Calculated properties

[r²SCAN+rVV10] triclinic Li2HgGa2Cl6 (P-1): VB1–VB2 splitting = 0.91 eV